Calculated properties

When the (021) surface of NbV5C3 (C2/m) is calculated with r2SCAN meta-GGA, the surface energy is 2.96 J/m².
We ran r2SCAN meta-GGA on a (010) slab of IrRh4Zr (Cmmm, orthorhombic) and found that its surface energy is 2.27 J/m².
We ran r2SCAN meta-GGA on a (201) slab of Bi2Ba4O9 (P2_1/c, monoclinic) and found that its surface energy is 0.68 J/m².
When a (0001) slab of CoMn6Nb4Si (P-3m1, trigonal) (treated as non-magnetic) is calculated with DFT (PBEsol), the surface energy is 2.98 J/m².